r2SCAN meta-GGA gives a V_O–H complex near the m-HfO₂(001)/a-SiO₂ interface (2.5 Å from interface 1, on the monoclinic HfO₂ side) (remark: one site in one model; a nearby site is lower; a lower state of another sort isn't counted; not checked against measurements) a passivation reaction energy (negative if exothermic) exchanging atoms with H2 molecules (Fermi level at mid-gap of monoclinic HfO2) of -0.86 eV.